Computed values

melt-quenched amorphous Si₀.₈₅Al₀.₁₅Ox was studied in r2SCAN+rVV10 (remark: a learned potential made the glass), where its harmonic lattice specific heat CV at 500 K equals 0.975 J/g·K and its harmonic lattice specific heat CV at 600 K equals 1.04 J/g·K.

melt-quenched amorphous In₀.₄₇Hf₀.₂₇Sn₀.₁₉W₀.₀₇O₁.₈₄ was studied in r2SCAN+rVV10 (remark: a learned potential made the glass), where its harmonic lattice specific heat CV at 100 K equals 0.145 J/g·K, its harmonic lattice specific heat CV at 150 K equals 0.211 J/g·K, its harmonic lattice specific heat CV at 200 K equals 0.261 J/g·K, its harmonic lattice specific heat CV at 250 K equals 0.299 J/g·K, its harmonic lattice specific heat CV at 300 K equals 0.326 J/g·K and its harmonic lattice specific heat CV at 400 K equals 0.361 J/g·K.